Relaxed structures from a DFT study of interstitial C at the Lomer edge dislocation in Ge (Fd-3m)

They can include metastable forms and reference structures, such as a clean host or a free molecule. Learned potentials proposed many of the starting structures, and made any amorphous part.

The defect in the dipole's cell (CGe560, charge -1, net moment 0.9 μB), relaxed in r2SCAN:
561
Lattice="19.962 -20.1924 -2.0262 19.9653 20.1924 1.9898 0 0 16.0607" pbc="T T T"
Ge 32.937 -0.914 -0.084
Ge 20.154 -17.959 0.014
Ge 22.23 -16.536 -0.008
Ge 18.343 -16.4 -0.011
Ge 24.51 -12.256 -0.019
Ge 16.59 -12.205 -0.012
Ge 20.51 -12.239 -0.009
Ge 12.662 -12.089 -0.004
Ge 10.647 -10.765 -0.004
Ge 14.663 -10.761 -0.011
Ge 18.562 -10.784 -0.012
Ge 22.512 -10.797 -0.015
Ge 26.571 -10.842 -0.023
Ge 8.636 -6.769 -0.006
Ge 12.633 -6.767 -0.009
Ge 16.51 -6.603 -0.011
Ge 20.384 -6.487 -0.016
Ge 24.414 -6.449 -0.021
Ge 28.524 -6.334 -0.028
Ge 32.625 -6.324 -0.038
Ge 10.633 -5.47 -0.008
Ge 6.77 -5.258 -0.006
Ge 14.498 -5.26 -0.01
Ge 18.345 -5.052 -0.015
Ge 22.323 -5.029 -0.018
Ge 26.381 -4.958 -0.023
Ge 34.765 -4.955 -0.042
Ge 30.555 -4.816 -0.03
Ge 9.395 -1.306 -0.009
Ge 11.886 -1.308 -0.009
Ge 5.644 -0.813 -0.004
Ge 15.648 -0.816 -0.014
Ge 1.652 -0.728 -0.001
Ge 19.679 -0.741 -0.017
Ge 23.717 -0.691 -0.019
Ge 27.822 -0.572 -0.024
Ge 34.97 -0.019 0.925
Ge 36.35 2.317 1.77
Ge 36.97 -1.915 1.884
Ge 34.472 3.83 1.908
Ge 19.678 -19.4 1.986
Ge 18.41 -15.072 2.033
Ge 22.37 -15.123 2.005
Ge 20.437 -13.654 2.007
Ge 24.448 -13.713 1.993
Ge 16.524 -13.585 1.99
Ge 10.641 -9.427 2.002
Ge 14.657 -9.422 1.998
Ge 18.554 -9.392 1.997
Ge 22.5 -9.353 1.994
Ge 26.561 -9.347 1.986
Ge 30.596 -9.34 1.98
Ge 8.626 -8.101 2.002
Ge 12.651 -8.1 1.998
Ge 16.58 -7.974 1.997
Ge 20.482 -7.913 1.994
Ge 24.498 -7.91 1.99
Ge 28.564 -7.839 1.986
Ge 10.629 -4.168 2
Ge 6.848 -3.895 2.002
Ge 14.41 -3.899 1.998
Ge 18.16 -3.635 1.993
Ge 22.137 -3.597 1.99
Ge 26.234 -3.501 1.989
Ge 34.828 -3.502 1.967
Ge 30.468 -3.361 2.034
Ge 8.855 -2.592 1.999
Ge 12.405 -2.598 1.999
Ge 5.165 -2.209 2.001
Ge 16.087 -2.214 1.994
Ge 20.036 -2.149 1.991
Ge 24.05 -2.11 1.99
Ge 32.71 -2.138 2.03
Ge 28.196 -1.986 1.995
Ge 8.289 1.977 2.003
Ge 13.018 1.976 1.994
Ge 4.146 2.132 2.01
Ge 17.188 2.12 1.99
Ge 21.212 2.164 1.988
Ge 25.174 2.224 1.985
Ge 32.454 2.502 1.954
Ge 28.858 2.615 1.987
Ge 10.651 3.245 1.999
Ge 6.329 3.511 2.003
Ge 14.989 3.501 1.994
Ge 19.104 3.609 1.99
Ge 23.094 3.647 1.986
Ge 26.849 3.918 1.984
Ge 30.691 4.128 1.964
Ge 8.621 7.83 2
Ge 12.668 7.83 1.995
Ge 16.748 7.929 1.991
Ge 20.76 7.933 1.987
Ge 24.66 7.994 1.984
Ge 28.602 8.1 1.981
Ge 10.64 9.335 1.997
Ge 14.676 9.351 1.993
Ge 18.746 9.382 1.989
Ge 22.685 9.417 1.985
Ge 26.594 9.427 1.983
Ge 24.718 13.598 1.984
Ge 20.828 13.733 1.986
Ge 16.796 13.76 1.987
Ge 18.877 15.193 1.987
Ge 22.876 15.151 1.987
Ge 35.604 0.869 3.796
Ge 33.348 -0.607 3.943
Ge 34.515 5.197 3.949
Ge 18.964 16.714 3.932
Ge 20.054 -18.008 4
Ge 22.16 -16.57 3.998
Ge 18.175 -16.525 4.009
Ge 24.508 -12.257 4.001
Ge 16.582 -12.215 4.002
Ge 20.505 -12.244 4.016
Ge 12.675 -12.119 3.99
Ge 10.659 -10.784 3.998
Ge 14.66 -10.767 4.003
Ge 18.555 -10.792 4.002
Ge 22.509 -10.8 4.005
Ge 26.569 -10.842 3.997
Ge 8.637 -6.773 4.012
Ge 12.632 -6.77 4.007
Ge 16.508 -6.605 4.006
Ge 20.382 -6.488 4.001
Ge 24.413 -6.448 3.998
Ge 28.513 -6.349 4.013
Ge 32.628 -6.322 3.992
Ge 10.632 -5.472 4.007
Ge 6.77 -5.261 4.009
Ge 14.496 -5.262 4.006
Ge 18.343 -5.053 4.002
Ge 22.321 -5.03 3.999
Ge 26.38 -4.96 4
Ge 34.774 -4.954 3.982
Ge 30.54 -4.845 4.032
Ge 9.389 -1.305 4.007
Ge 11.882 -1.305 4.005
Ge 5.623 -0.813 4.009
Ge 15.648 -0.815 4.001
Ge 1.587 -0.72 4.005
Ge 19.681 -0.739 3.999
Ge 23.722 -0.688 3.997
Ge 27.827 -0.553 3.997
Ge 37.47 -0.644 3.96
Ge 7.858 0.563 4.008
Ge 13.419 0.56 4.003
Ge 3.755 0.713 4.011
Ge 17.525 0.702 3.998
Ge 21.566 0.755 3.996
Ge 25.602 0.825 3.995
Ge 29.368 1.312 3.986
Ge 31.859 1.289 3.995
Ge 10.649 4.781 4.006
Ge 6.448 4.97 4.013
Ge 14.855 4.964 4.001
Ge 18.92 5.044 3.997
Ge 22.902 5.066 3.993
Ge 26.75 5.275 3.992
Ge 30.64 5.446 3.97
Ge 8.599 6.316 4.009
Ge 12.696 6.313 4.004
Ge 16.826 6.461 3.999
Ge 20.86 6.503 3.995
Ge 24.736 6.621 3.992
Ge 32.648 6.73 3.967
Ge 28.637 6.754 3.979
Ge 18.738 10.84 3.994
Ge 22.677 10.817 3.991
Ge 26.586 10.771 3.99
Ge 14.672 10.855 4.001
Ge 24.659 12.222 3.99
Ge 16.732 12.29 3.994
Ge 20.742 12.299 3.99
Ge 12.65 12.363 4.004
Ge 23.037 16.575 3.993
Ge 21.154 18.074 3.986
Ge 36.089 2.204 5.934
Ge 19.676 -19.423 6.001
Ge 18.362 -15.122 6.022
Ge 22.339 -15.142 6.005
Ge 20.399 -13.684 6.014
Ge 24.426 -13.729 6.001
Ge 16.518 -13.581 6.016
Ge 10.653 -9.451 6.015
Ge 14.653 -9.43 6.014
Ge 18.549 -9.4 6.012
Ge 22.498 -9.354 6.01
Ge 26.558 -9.35 6.008
Ge 30.597 -9.343 5.999
Ge 8.636 -8.117 6.015
Ge 12.65 -8.105 6.013
Ge 16.577 -7.98 6.012
Ge 20.477 -7.917 6.009
Ge 24.497 -7.911 6.007
Ge 28.561 -7.848 6.013
Ge 10.635 -4.168 6.014
Ge 6.856 -3.896 6.015
Ge 14.412 -3.897 6.012
Ge 18.164 -3.633 6.007
Ge 22.146 -3.593 6.004
Ge 26.258 -3.49 6.001
Ge 34.931 -3.488 5.986
Ge 30.588 -3.258 6.001
Ge 8.861 -2.593 6.014
Ge 12.408 -2.594 6.013
Ge 5.176 -2.211 6.016
Ge 16.09 -2.212 6.009
Ge 20.042 -2.148 6.006
Ge 24.062 -2.106 6.004
Ge 37.116 -2.071 5.965
Ge 28.231 -1.974 6.002
Ge 32.957 -1.971 5.988
Ge 8.271 1.977 6.016
Ge 13.013 1.977 6.01
Ge 4.106 2.124 6.022
Ge 17.184 2.12 6.005
Ge 21.205 2.164 6.003
Ge 25.157 2.225 6.001
Ge 28.843 2.602 5.996
Ge 32.402 2.588 5.993
Ge 10.642 3.244 6.013
Ge 6.303 3.505 6.017
Ge 14.985 3.501 6.009
Ge 19.099 3.61 6.005
Ge 23.083 3.649 6.003
Ge 26.838 3.908 5.998
Ge 34.414 3.888 5.995
Ge 30.627 4.164 5.992
Ge 8.62 7.83 6.017
Ge 12.669 7.83 6.012
Ge 16.749 7.929 6.006
Ge 20.76 7.934 6
Ge 24.661 7.994 5.999
Ge 28.607 8.091 5.989
Ge 10.64 9.335 6.015
Ge 14.677 9.351 6.008
Ge 18.747 9.385 6.001
Ge 22.686 9.417 5.998
Ge 26.599 9.422 5.993
Ge 24.716 13.597 5.996
Ge 16.799 13.761 5.998
Ge 20.806 13.759 5.977
Ge 18.853 15.239 5.957
Ge 22.873 15.151 5.995
Ge 20.052 -18.018 8.011
Ge 22.156 -16.574 8.009
Ge 18.17 -16.538 8.033
Ge 20.493 -12.258 8.018
Ge 24.5 -12.263 8.005
Ge 16.579 -12.219 8.029
Ge 12.672 -12.12 8.041
Ge 26.562 -10.854 8.004
Ge 14.657 -10.769 8.025
Ge 18.552 -10.795 8.022
Ge 22.5 -10.809 8.012
Ge 8.641 -6.774 8.018
Ge 12.634 -6.769 8.019
Ge 16.51 -6.603 8.017
Ge 20.386 -6.485 8.012
Ge 24.424 -6.441 8.008
Ge 28.545 -6.319 8.008
Ge 32.65 -6.31 7.999
Ge 10.636 -5.471 8.021
Ge 6.776 -5.262 8.02
Ge 14.498 -5.26 8.018
Ge 18.347 -5.051 8.014
Ge 22.327 -5.028 8.011
Ge 26.395 -4.952 8.008
Ge 34.804 -4.95 7.991
Ge 30.591 -4.788 8.005
Ge 9.389 -1.305 8.021
Ge 11.883 -1.305 8.02
Ge 5.624 -0.814 8.024
Ge 15.648 -0.815 8.016
Ge 1.593 -0.732 8.024
Ge 19.681 -0.74 8.013
Ge 23.722 -0.688 8.011
Ge 37.483 -0.674 7.984
Ge 27.829 -0.553 8.007
Ge 33.397 -0.559 7.999
Ge 7.856 0.561 8.023
Ge 13.419 0.56 8.017
Ge 3.751 0.706 8.027
Ge 17.525 0.702 8.013
Ge 21.565 0.755 8.011
Ge 25.6 0.827 8.009
Ge 35.616 0.847 8.01
Ge 29.367 1.311 8.004
Ge 31.862 1.306 8.002
Ge 10.644 4.779 8.021
Ge 6.436 4.965 8.025
Ge 14.854 4.964 8.016
Ge 18.917 5.045 8.012
Ge 22.896 5.069 8.009
Ge 26.745 5.273 8.005
Ge 34.48 5.255 8.004
Ge 30.617 5.468 8.002
Ge 8.592 6.311 8.022
Ge 12.694 6.312 8.018
Ge 16.824 6.462 8.014
Ge 20.857 6.506 8.01
Ge 24.731 6.621 8.007
Ge 28.618 6.769 8.004
Ge 32.616 6.764 8.005
Ge 18.742 10.841 8.007
Ge 22.672 10.826 7.997
Ge 26.59 10.765 8.003
Ge 14.676 10.855 8.016
Ge 24.662 12.219 8.002
Ge 16.738 12.29 8.008
Ge 20.736 12.314 7.99
Ge 12.655 12.358 8.023
Ge 19.067 16.627 7.997
Ge 23.061 16.569 8.004
Ge 21.183 18.06 8.001
Ge 19.691 -19.412 10.024
Ge 18.375 -15.118 10.035
Ge 22.359 -15.127 10.005
Ge 20.409 -13.681 10.023
Ge 24.439 -13.718 10.01
Ge 16.519 -13.593 10.041
Ge 10.64 -9.426 10.027
Ge 14.657 -9.42 10.027
Ge 18.553 -9.391 10.024
Ge 22.502 -9.35 10.012
Ge 26.558 -9.354 10.006
Ge 30.603 -9.339 10.007
Ge 8.626 -8.101 10.029
Ge 12.651 -8.099 10.028
Ge 16.58 -7.973 10.025
Ge 20.482 -7.912 10.02
Ge 24.501 -7.909 10.011
Ge 28.562 -7.85 10
Ge 10.636 -4.169 10.028
Ge 6.86 -3.899 10.028
Ge 14.413 -3.898 10.026
Ge 18.165 -3.634 10.022
Ge 22.147 -3.594 10.018
Ge 26.261 -3.491 10.014
Ge 34.944 -3.494 10.001
Ge 30.598 -3.253 10.009
Ge 8.863 -2.594 10.029
Ge 12.409 -2.595 10.028
Ge 5.181 -2.213 10.031
Ge 16.091 -2.213 10.023
Ge 20.042 -2.148 10.021
Ge 24.063 -2.107 10.018
Ge 37.128 -2.086 9.989
Ge 28.234 -1.973 10.012
Ge 32.976 -1.97 10.006
Ge 8.27 1.976 10.031
Ge 13.013 1.976 10.025
Ge 4.105 2.123 10.034
Ge 17.183 2.12 10.02
Ge 21.203 2.164 10.018
Ge 25.154 2.226 10.015
Ge 28.839 2.601 10.012
Ge 32.391 2.591 10.011
Ge 10.641 3.244 10.028
Ge 6.301 3.504 10.031
Ge 14.985 3.501 10.024
Ge 19.098 3.61 10.02
Ge 23.08 3.65 10.017
Ge 26.835 3.909 10.013
Ge 34.394 3.899 10.022
Ge 30.618 4.167 10.013
Ge 8.618 7.826 10.03
Ge 12.67 7.83 10.026
Ge 16.75 7.931 10.022
Ge 20.76 7.936 10.017
Ge 24.654 8.001 10.013
Ge 28.601 8.096 10.017
Ge 10.64 9.331 10.029
Ge 14.68 9.352 10.024
Ge 18.748 9.387 10.018
Ge 22.678 9.43 10.012
Ge 26.595 9.426 10.015
Ge 30.622 9.408 10.022
Ge 24.725 13.594 10.011
Ge 20.838 13.726 10.012
Ge 16.816 13.752 10.019
Ge 22.885 15.149 10.012
Ge 18.897 15.188 10.01
Ge 36.064 2.213 10.083
Ge 20.119 -17.962 11.999
Ge 22.205 -16.538 12.013
Ge 24.509 -12.257 12.02
Ge 16.588 -12.206 12.037
Ge 20.514 -12.233 12.015
Ge 12.661 -12.085 12.032
Ge 10.645 -10.763 12.034
Ge 14.663 -10.759 12.034
Ge 18.56 -10.785 12.031
Ge 22.515 -10.793 12.018
Ge 26.57 -10.844 12.018
Ge 8.638 -6.77 12.038
Ge 12.633 -6.767 12.035
Ge 16.511 -6.603 12.033
Ge 20.385 -6.486 12.027
Ge 24.417 -6.448 12.021
Ge 28.522 -6.346 11.998
Ge 32.645 -6.314 12.011
Ge 10.634 -5.47 12.037
Ge 6.772 -5.259 12.038
Ge 14.498 -5.26 12.034
Ge 18.346 -5.051 12.03
Ge 22.325 -5.029 12.026
Ge 26.386 -4.959 12.017
Ge 34.805 -4.948 12.011
Ge 30.555 -4.838 11.98
Ge 9.391 -1.306 12.036
Ge 11.884 -1.306 12.036
Ge 5.629 -0.815 12.04
Ge 15.648 -0.816 12.03
Ge 1.601 -0.727 12.043
Ge 19.681 -0.74 12.028
Ge 23.721 -0.689 12.025
Ge 37.497 -0.671 11.996
Ge 27.824 -0.554 12.016
Ge 33.376 -0.578 12.031
Ge 7.859 0.562 12.039
Ge 13.42 0.56 12.032
Ge 3.76 0.71 12.043
Ge 17.525 0.701 12.028
Ge 21.565 0.754 12.026
Ge 25.598 0.826 12.022
Ge 29.363 1.31 12.021
Ge 31.856 1.296 12.013
Ge 10.647 4.78 12.035
Ge 6.442 4.967 12.038
Ge 14.855 4.963 12.031
Ge 18.918 5.045 12.027
Ge 22.898 5.068 12.025
Ge 26.745 5.275 12.018
Ge 30.626 5.455 12.031
Ge 8.595 6.311 12.036
Ge 12.696 6.312 12.033
Ge 16.826 6.462 12.03
Ge 20.858 6.506 12.026
Ge 24.731 6.624 12.019
Ge 32.64 6.729 12.046
Ge 28.626 6.762 12.027
Ge 18.746 10.839 12.028
Ge 22.674 10.824 12.027
Ge 26.586 10.77 12.022
Ge 14.679 10.855 12.031
Ge 24.66 12.223 12.022
Ge 16.743 12.288 12.029
Ge 20.74 12.311 12.032
Ge 12.662 12.365 12.03
Ge 19.08 16.618 12.025
Ge 23.067 16.565 12.023
Ge 21.191 18.057 12.024
Ge 18.216 -16.513 12.052
Ge 34.506 5.195 12.072
Ge 35.625 0.836 12.168
Ge 32.805 -2.13 13.898
Ge 19.85 -19.306 14.037
Ge 18.436 -15.051 14.017
Ge 22.371 -15.121 14.033
Ge 24.449 -13.714 14.03
Ge 16.531 -13.578 14.043
Ge 20.45 -13.634 14.026
Ge 10.643 -9.429 14.046
Ge 14.657 -9.419 14.043
Ge 18.556 -9.391 14.039
Ge 22.501 -9.354 14.033
Ge 26.561 -9.347 14.026
Ge 30.596 -9.343 14.02
Ge 8.628 -8.102 14.047
Ge 12.651 -8.098 14.044
Ge 16.581 -7.974 14.041
Ge 20.483 -7.912 14.036
Ge 24.498 -7.91 14.03
Ge 28.565 -7.84 14.021
Ge 10.634 -4.168 14.044
Ge 6.856 -3.895 14.046
Ge 14.413 -3.898 14.042
Ge 18.163 -3.634 14.037
Ge 22.142 -3.596 14.033
Ge 26.246 -3.499 14.027
Ge 34.908 -3.478 14.021
Ge 30.509 -3.342 13.975
Ge 8.861 -2.592 14.045
Ge 12.409 -2.597 14.043
Ge 5.176 -2.209 14.049
Ge 16.09 -2.213 14.039
Ge 20.04 -2.149 14.036
Ge 24.056 -2.109 14.033
Ge 28.212 -1.982 14.018
Ge 8.283 1.978 14.045
Ge 13.016 1.976 14.04
Ge 4.128 2.131 14.047
Ge 17.185 2.119 14.036
Ge 21.206 2.163 14.033
Ge 25.161 2.222 14.032
Ge 32.409 2.535 14.042
Ge 28.842 2.607 14.026
Ge 10.648 3.244 14.042
Ge 6.317 3.508 14.046
Ge 14.987 3.501 14.039
Ge 19.1 3.609 14.036
Ge 23.085 3.648 14.033
Ge 26.836 3.913 14.026
Ge 30.651 4.144 14.038
Ge 8.621 7.828 14.042
Ge 12.669 7.829 14.04
Ge 16.75 7.929 14.037
Ge 20.76 7.934 14.034
Ge 24.66 7.995 14.029
Ge 28.602 8.1 14.032
Ge 10.641 9.333 14.039
Ge 14.678 9.35 14.038
Ge 18.747 9.384 14.036
Ge 22.685 9.418 14.03
Ge 26.594 9.427 14.031
Ge 24.721 13.596 14.03
Ge 20.822 13.748 14.048
Ge 16.815 13.755 14.039
Ge 22.881 15.151 14.033
Ge 37.088 -1.959 14.065
Ge 34.438 3.818 14.109
Ge 18.876 15.225 14.059
Ge 36.185 2.168 14.305
Ge 37.576 -0.321 15.971
Ge 13.42 0.559 16.048
Ge 17.525 0.701 16.044
Ge 21.564 0.753 16.041
Ge 25.6 0.818 16.039
Ge 31.805 1.217 16.016
Ge 29.321 1.318 16.041
Ge 14.856 4.963 16.046
Ge 18.919 5.044 16.043
Ge 22.9 5.066 16.04
Ge 26.747 5.275 16.034
Ge 34.469 5.283 16.035
Ge 30.63 5.461 16.036
Ge 12.697 6.312 16.048
Ge 16.826 6.461 16.045
Ge 20.859 6.503 16.041
Ge 24.733 6.621 16.036
Ge 28.626 6.761 16.038
Ge 32.608 6.789 16.033
Ge 18.74 10.838 16.044
Ge 22.678 10.816 16.038
Ge 26.586 10.772 16.037
Ge 14.673 10.853 16.045
Ge 24.659 12.223 16.038
Ge 16.734 12.287 16.045
Ge 20.744 12.298 16.041
Ge 12.65 12.359 16.041
Ge 23.059 16.569 16.041
Ge 21.186 18.07 16.045
Ge 7.87 0.565 16.055
Ge 3.788 0.722 16.059
C 36.237 1.217 16.087
Ge 10.65 4.779 16.051
Ge 6.451 4.969 16.054
Ge 8.601 6.315 16.052
Ge 19.032 16.682 16.083
